PBEsol run on CuGaAl, (110) film, about 8 Å thick, with Zn for the outermost Al finished: mean nearest-neighbour distance = 2.443 Å, vertical distance between the top and bottom atoms = 5.990 Å, nearest-neighbour separation between a substitutional atom and the host film = 2.430 Å
PBE run on zinc-blende BeS (110) surface (space group F-43m, #216), 10.3 Å film finished: E_vac − E_CBM = 3.57 eV
PBEsol run on VS2, neutral S vacancy (Vac_S) in a sheet, 36-atom cell finished: density of electronic states g(E) within roughly 0.4 eV on either side of the Fermi level = 0.544 states/eV per atom
rev-vdW-DF2 run on MoSeTe (space group P-6m2, #187), neutral Se on the Mo site (Se_Mo) (next to 6 Se), 24-atom cell (remark: doubtful) finished: net μ_spin per cell = 0.215 μB, largest atomic spin magnetic moment = 0.078 μB
r2SCAN run on normal spinel MgIn2S4 finished: formation enthalpy = -1.07 eV per atom
PBE run on TaNi3 (space group Pmmn), (100) surface, 4.2 Å film finished: work function Φ = 4.86 eV
HSEsol run on scacchite (MnCl2) (space group R-3m, #166), sheet, 2 layers (remark: not the ground state) finished: largest atomic spin magnetic moment = 4.554 μB
PBE0 run on Cd5Se4Te (space group I-4m2, #119), Bi at the Se position (Bi_Se) (site 2 of 2), 25% Bi finished: theoretical HOMO-LUMO gap = 0.000 eV